zincite (zinc monoxide), vacancy–Cu complex (v<sub>O</sub>–Cu<sub>Zn</sub>), net magnetization 0 μB (q = +1), 1 μB (q = 0) by hybrid DFT (HSE06) (remark: a lower electronic state was found; one charge is never the lowest (negative U); one vibration describes it poorly; such barriers missed their lab check, and real ones can be far lower) => classical activation energy for hole capture at charge 0, from the CC diagram 0.01 eV
zinc-blende gallium monophosphide, vacancy–Zn complex (v<sub>P</sub>–Zn<sub>Ga</sub>), charge +1, spin 1/2, about C3v symmetry, nucleus: Ga with 3 P at 2.32 Å, with the most spin, mean of 3 alike by r2SCAN on HSE06 geometries (remark: this charge is never the stable one; the isotropic part lacks core polarization; in a test radical the isotropic part was over 25% off the all-electron value) => A<sub>iso</sub>(⁶⁹Ga) 129 MHz, Ga-69 dipolar hyperfine constant A<sub>dip</sub> (A∥ = A<sub>iso</sub> + 2A_dip) 37.8 MHz